Li(C$_{2}$H$_{3}$N)(BF$_{4}$) (space group P2$_{1}$/c) was studied in r2SCAN, where its Debye-averaged speed of sound equals 1.97 km/s, its fastest elastic wave speed in any crystal direction equals 3.61 km/s, its lowest elastic wave velocity along any direction equals 1.46 km/s, its longitudinal acoustic impedance of the polycrystalline aggregate equals 4.9 MRayl and its minimum lattice thermal conductivity at room temperature (Cahill model) equals 0.69 W/m·K.